{"compound": "trigonal Ca2SnTe3", "space_group": "P-3m1, No. 164", "method": "r2SCAN with spin–orbit coupling", "magnitude of the valence-band spin splitting [meV]": 0.00, "valence-band spin-splitting constant [eV Å]": 0.00, "spin splitting of the conduction band [meV]": 0.00, "conduction band spin splitting parameter αc [eV Å]": 0.00}
{"compound": "monoclinic CaYCuTe3", "space_group": "P21/m, No. 11", "method": "r2SCAN with spin–orbit coupling", "magnitude of the valence-band spin splitting [meV]": 0.00, "valence-band spin-splitting constant [eV Å]": 0.00, "spin splitting of the conduction band [meV]": 0.00, "conduction band spin splitting parameter αc [eV Å]": 0.00}